First-principles data

PBEsol gives ZrTaTi2Si4 in Pm a bulk resistivity at room temperature of 32 μΩ-cm.